{"compound": "ordered Mg2Sn0.5Si0.5", "space_group": "P4/mmm", "method": "r2SCAN", "remark": "doubtful: it includes the strain energy of another functional's geometry", "excess enthalpy over a mechanical mixture of Fm-3m Mg2Si and Fm-3m Mg2Sn [meV per atom]": 21.16}
{"compound": "ordered Mg2Sn0.25Si0.75", "space_group": "Pm-3m", "method": "r2SCAN", "remark": "doubtful: it includes the strain energy of another functional's geometry", "excess enthalpy over a mechanical mixture of Fm-3m Mg2Si and Fm-3m Mg2Sn [meV per atom]": 16.92}